At the DFT-PBEsol level, Ba4ScSbTa2O12 (P4/mmm) (uniaxial strain ε = -2% along [110]) shows a DOS near EF (about ±0.4 eV) of 0.138 states/eV per atom, an energy difference ΔE with respect to the unstrained lattice of 5.209 meV atom⁻¹ and a uniaxial stress (tension positive) of -5.978 GPa.
According to DFT-PBE, LuTaP2Cl2 (R-3m) has a volume per atom of 21.5 Å³ per atom.
According to DFT-PBE, ordered Cs0.5Li1.5S (P-3m1) has a volume per atom of 34.0 Å³ per atom.
According to DFT-PBE, Ti2W3 (C2/m) (remark: doubtful: it includes the strain energy of another functional's geometry) has a ΔEf of -0.04 eV/atom.